Computed values

| Formula | Symmetry | Functional | Density of states within about 0.4 eV of the Fermi energy [states/eV per atom] |
|---|---|---|---|
| Ca3As2P | P-62m, no. 189 | LDA | 0.099 |